Q: What does r2SCAN+U give for the (110) monoclinic titanium dioxide surface in C2/m (on: anion)?
A: The H adsorption energy at an anion site is 0.05 eV.

Task: estimate the DFT (r2SCAN) result for the (10-14) rhombohedral K1 O2 Y1 surface in R-3m.
Answer: VBM depth below vacuum 4.08 eV

Task: estimate the DFT (r2SCAN) result for the (001) orthorhombic phosphorus trioxide surface in Cmcm.
Answer: surface formation energy 0.02 J/m^2

Q: What does DFT (r2SCAN) give for the (11-20) trigonal Al2 Os1 Ru2 Ti1 surface in P-3m1 (remark: on (11−20), with the saddle 0.63 eV below the gas)?
A: The r²SCAN barrier height E_b for dissociative chemisorption of gaseous N2 is 0.00 eV.

Task: estimate the hybrid DFT (HSE06) result for Ba2Ge3SiO10 in Pc.
Answer: formation energy -2.35 eV per atom

Q: What does the study of doping limits (r2SCAN+rVV10, against HSE06's band edges) give for orthorhombic ordered GaSb0.5P0.5 in Pna21?
A: The p-type pinning energy relative to the VBM is -0.91 eV and the depth of the n-type pinning level below the bottom of the conduction band is -0.06 eV.

Q: What does DFT (r2SCAN) give for orthorhombic Nb1 P8 Ta6 V1 in Cmm2?
A: The magnetic moment per atom is 0.00 μB per atom.

Q: What does DFT (r2SCAN) give for monoclinic Li1 O30 Ti12 Zn5 in Cm (remark: the magnetic order is undecided)?
A: The maximum local moment m_max is 0.11 μ_B and the absolute DOS spin polarization at E_F is 80 %.

Task: estimate the r2SCAN+rVV10 result for LiAlZr6I12 in R-3.
Answer: magnetic moment per atom 0.00 μB per atom

Task: estimate the r2SCAN+rVV10 result for triclinic Li2 S16 Si4 V7 in P1.
Answer: formation energy -1.12 eV per atom

Task: estimate the DFT (r2SCAN) result for trigonal Cu3 Li1 O8 P4 Y8 in P-3m1.
Answer: crystal density 5.25 g/cm3, energy above the lowest-energy combination of other phases 37 meV per atom and cohesive energy per atom 6.05 eV per atom

Q: What does DFT (r2SCAN) give for the (010) orthorhombic Mo1 N4 Y2 surface in Pnma?
A: The surface formation energy is 1.32 J/m^2.